formula; symmetry; case; experiment; functional; remark; result
Ti₂WMoC₄; C2/m; +3% biaxial strain in the (001) plane; -; PBE; -; "density of states within about 0.2 eV of the Fermi energy 0.347 states/eV per atom; elastic strain energy 35.36 meV per atom; average in-plane stress (tensile positive) 17.48 GPa"
MgZnSi₂O₆; Cm; +0.5% biaxial strain in the (100) plane; -; rigid-ion Morse (force field); -; atomic volume 10.1 Å3/atom
NaCl; -; -; band gap 8.5 eV (NaCl structure, approximate value); LDA; -; computed smallest direct gap 4.588 eV
MgEu; Pm3̄m; -3% uniaxial strain along [001], other dimensions held; -; r2SCAN; doubtful; "density of states within about 0.2 eV of the Fermi energy 1.496 states/eV per atom; spin polarization near EF 52.12 %"
ScGe₂SbTe₅; P3m1; -; -; B3LYP; -; computed energy band gap 1.07 eV
Pb₂ZrTaO₆; Fm3̄m; -; -; LDA; doubtful: it includes the strain energy of another functional's geometry; formation energy from the elements -2.66 eV/atom
HfSnS₂Se₂; Pm; +2.4% biaxial strain in the (100) plane, other dimensions held; -; PBE+D3(BJ); -; computed energy band gap 0.00 eV
NbN; I41md; -0.75% biaxial strain in the (001) plane; -; PET-OMAD-S (machine-learned potential); -; "elastic strain energy 2.480 meV per atom; average in-plane stress (tensile positive) -5.069 GPa"